formula & symmetry & case & functional & remark & result \\
\hline
Sc$_{4}$Sn$_{3}$ & I$\bar{4}$3d & V$_{Sc}^{×}$, 28-atom host supercell & PBEsol & doubtful: the average over energy may be far from the value at the Fermi level itself, and can even change the other way & electronic density of states near the Fermi level (within about 0.4 eV) 0.664 states/eV per atom \\
Sr2Pd5P2 & P4/mmm & La substituting for Sr (16-fold site), 1 in 8 & optPBE-vdW & - & electronic density of states near the Fermi level (within about 0.4 eV) 0.361 states/eV per atom \\
(110) Ta$_{3}$Cr surface & P4/mmm & 8.9-Å-thick slab & LDA & - & vacuum work function 4.83 eV \\
(11$\bar{2}$0) delta-Pd$_{2}$Al$_{3}$ surface & - & 8.4-Å-thick slab & optB88-vdW & doubtful: it includes the strain energy of another functional's geometry & surface energy γ 1.43 J/m² \\
(001) LiPoO$_{2}$Br surface & P2$_{1}$/m & 14.4-Å-thick slab & HSE06 & - & electron affinity 3.67 eV \\
(100) ScFeSi surface & P4/nmm & 9.7-Å-thick slab & PBEsol & - & mean NN distance 2.374 Å; film thickness t from the outermost nuclear positions 7.873 Å; shortest interatomic distance d$_{min}$ 2.244 Å \\
Sc$_{6}$Si$_{2}$Te$_{3}$Se & P$\bar{1}$ & Sc$_{Si}^{×}$, 36-atom host supercell & HSE06 & - & electronic density of states near the Fermi level (within about 0.4 eV) 0.376 states/eV per atom \\
KCuTe & - & (11$\bar{2}$0) slab, around 11 Å in thickness, indices relative to the ordered structure's axes & HISS & - & electron affinity 2.21 eV \\